ScBr2I in P63/mmc (on the lattice of TlBr2I) was studied in DFT-LDA, where its lowest optical phonon at the zone centre (negative if imaginary) equals -114.2 cm⁻¹.
the cobalt zirconium germanide Co2ZrGe2 in I4/mmm was studied in r2SCAN meta-GGA, where its calculated band gap equals 0.00 eV.